Simulation summary

At the PBEsol level, a neutral Hf antisite on the Al site (site 2 of 2) in Hf2ZrRhAu2Al3 (Amm2, no. 38) (supercell size: 36 atoms) shows an average DOS within approximately ±0.4 eV of the Fermi level of 0.522 states/eV per atom.
According to r2SCAN, Cu at the Au position (site 2 of 3) in Au6Si (P4/mmm, no. 123) (on 1 of 24 sublattice sites) has an average DOS within approximately ±0.4 eV of the Fermi level of 0.300 states/eV per atom.
At the HSEsol level, Ca3Cu (P4/mmm) shows an average DOS within approximately ±0.4 eV of the Fermi level of 0.752 states/eV per atom.
At the r2SCAN+rVV10 level, YPd4P2 (C2/m, no. 12) shows an average DOS within approximately ±0.4 eV of the Fermi level of 0.363 states/eV per atom.
At the rev-vdW-DF2 level, Cl at the S position (site 4 of 4) in Pt5S4Se3Te3 (P1, no. 1) (on 1 of 8 sublattice sites) shows an average DOS within approximately ±0.4 eV of the Fermi level of 0.295 states/eV per atom.
According to HSE06, Zr at the Ta position in Ta2Au (Fmmm, no. 69) (doped with 5.56% zirconium) has an average DOS within approximately ±0.4 eV of the Fermi level of 0.534 states/eV per atom.
According to HSE03, a neutral Ga antisite on the Se site (site 2 of 2) in Y4GaTeSe2 (P2/m, no. 10) (supercell size: 32 atoms) has an average DOS within approximately ±0.4 eV of the Fermi level of 0.319 states/eV per atom.
At the PBEsol level, a neutral Mg antisite on the In site in MgCu2In (P63/mmc, no. 194) (supercell size: 32 atoms) shows an average DOS within approximately ±0.4 eV of the Fermi level of 0.306 states/eV per atom.
At the PBEsol level, a neutral Ni vacancy defect in Mg2Ni3B (R-3m, no. 166) (supercell size: 24 atoms) shows an average DOS within approximately ±0.4 eV of the Fermi level of 0.524 states/eV per atom.
According to r2SCAN, VPt3Se5Te3 (P3m1) has an average DOS within approximately ±0.4 eV of the Fermi level of 0.341 states/eV per atom, a spin polarisation of the electronic states near the Fermi level of 49.94 % and a highest spin moment of any atom of 1.914 μB.
According to r2SCAN, In at the Zn position (5-fold site) in Sr2PdZn3Ga4 (C222, no. 21) (on 1 of 9 sublattice sites) has an average DOS within approximately ±0.4 eV of the Fermi level of 0.393 states/eV per atom.
At the HSE06 level, V4Mo2MnFe (Pmm2, no. 25) shows an average DOS within approximately ±0.4 eV of the Fermi level of 0.372 states/eV per atom, an isotropic shear modulus μ (Hill approximation) of 116.1 GPa, a VRH Young's modulus of 302.0 GPa, a frequency of the highest optical mode at Γ in the computed cell of 331.0 cm^-1, a ν_VRH of 0.301 and a longitudinal wave velocity of the polycrystalline aggregate of 7.055 km s⁻¹.
According to HISS, Nb3S4 (P63/m, no. 176) has an average DOS within approximately ±0.4 eV of the Fermi level of 0.271 states/eV per atom.
At the PBEsol level, a neutral H interstitial in PtPbAsO6 (P312) (27-atom cell) shows an average DOS within approximately ±0.4 eV of the Fermi level of 0.297 states/eV per atom.
At the AM05 level, Ge3C2 (Imm2) shows an average DOS within approximately ±0.4 eV of the Fermi level of 0.068 states/eV per atom.
According to HSE06, P at the O position (next to 2 Sc and 2 Y) in YSc2O4 (Cmcm, no. 63) (on 1 of 24 sublattice sites) has an average DOS within approximately ±0.4 eV of the Fermi level of 0.113 states/eV per atom.